Q: What does r²SCAN+rVV10 give for a gain peak (mostly the symmetric C-H stretch of CH3 bonded to Pt) in the infrared difference spectrum (after less before, reacting groups only, field normal to the surface, 20 cm-1 line width) of the step Pt(MeCp)Me3 → C9H15Pt* + H* (Pt(MeCp)Me3 dissociates at a C-H bond of the ring's methyl) on Ir(111) with 0.25 ML of O in fcc hollows, (2×2) (1.0 nm² surface cell) (remark: such values missed their lab check in r2SCAN+rVV10; the product may have lower forms)?
A: The harmonic vibrational wavenumber ν̃ is 3024 cm-1.

Q: What does PBEsol give for the band of the Ge-O stretch of O bonded to Ge and Mo (one mode per cell) at the reacting site before the step MoO2Cl* → MoO2* + Cl* (earlier: MoO2Cl2 dissociates at its bond to Cl) on clean (100) face of germanium with p(2×2)-ordered buckled dimers (1.3 nm² surface cell)?
A: The harmonic vibrational wavenumber ν̃ is 463 cm-1.

Q: What does r²SCAN+rVV10 give for a gain peak (mostly the symmetric C-H stretch of CH3 bonded to C) in the infrared difference spectrum (after less before, reacting groups only, field normal to the surface, 20 cm-1 line width) of the step N-H* + Mo(NtBu)2(NMe2)2 → N-Mo(NtBu)2(NMe2)* + HNMe2 on β-Si3N4(0001) with 6.0 NH2 and 6.0 NH per nm² (1.5 nm² cell) (remark: such values missed their lab check in r2SCAN+rVV10; the product may have lower forms)?
A: The harmonic vibrational wavenumber ν̃ is 3011 cm-1.

Task: estimate the HSE06 at r²SCAN's lattice result for a C–F defect pair (CO–FO) in bixbyite In₂O₃ (charge +1, C1 symmetry, local vibrational mode: the highest of 3, mainly a stretch of In-C) (remark: its lab check passed, but had no case like this).
Answer: ω_harm 760 cm-1

Q: What does r²SCAN+rVV10 give for the band of the twist of SiH2 bonded to C and Ge (mixed with the rock of CH3 bonded to Si; one mode per cell) at the reacting site after the step SiH3CH3(g) → SiH2CH3* + H* (at two bonded surface atoms (bare Ge and bare Ge)) on otherwise H-terminated Si(110) (1.3 nm² surface cell) (remark: the product may have lower forms)?
A: The harmonic vibrational wavenumber ν̃ is 612 cm-1 and the harmonic frequency with H replaced by D is 438 cm-1.

Q: What does PBEsol give for the band of the symmetric N-C stretch of CH2 bonded to C and N (mixed with the rock of CH3 bonded to C; C-C stretch of CH3 bonded to C; one mode per cell) at the reacting site after the step O-H* + Hf(NEt2)4 → O-Hf(NEt2)3* + HNEt2 on hydroxylated (101) face of α-cristobalite SiO₂ with 4.9 OH nm⁻² present as single silanols (1.6 nm² surface cell) (remark: such values missed their lab check in r2SCAN+rVV10; the product may have lower forms)?
A: The harmonic vibrational wavenumber ν̃ is 839 cm-1.

Task: estimate the r²SCAN result for a Cl–vacancy defect pair (ClSe–VSe) in 2H-WSe₂ (2H polytype, at the measured lattice, charge 0, C1 symmetry, local vibrational mode: the only one) (remark: may lie within the host's longitudinal optical band).
Answer: ω_harm 319 cm-1

Q: What does RPBE at r²SCAN's lattice give for B on Ga's site next to Sn on Ga's site in wurtzite GaN (P63mc) (charge +1, C1 symmetry, local vibrational mode: the 3rd highest of 7) (remark: may lie within the host's longitudinal optical band)?
A: The ω_harm is 747 cm-1.